Y2FeRh2Ir2B4 [Fmmm] was studied in r2SCAN meta-GGA, where its modulus of rigidity (G) equals 115 GPa, its E equals 291 GPa, its ν equals 0.27, its theoretical density equals 10 g/cm^3, its K equals 205 GPa and its universal anisotropy index (5G_V/GR + KV/KR − 6) equals 0.26.

Within r2SCAN meta-GGA, Rb2Zn5As4 [Cmcm] is found to have a modulus of rigidity (G) of 31.8 GPa, an E of 78.8 GPa, a ν of 0.24, a theoretical density of 5.45 g/cm^3, a K of 50.0 GPa and a universal anisotropy index (5G_V/GR + KV/KR − 6) of 0.30.